Computed values

DFT (PBEsol) predicts that a neutral Se vacancy in Mg2Zn2S3Se in P3m1 (32-atom cell, from the pure elements) has an E_form of 3.62 eV.